Simulation summary

| Compound | Symmetry | Case | Theory | Shortest Se···Se pair distance d_min [Å] |
|---|---|---|---|---|
| Ga7SeN8 | Cm | close pair | hybrid DFT (HSE06) | 2.626 |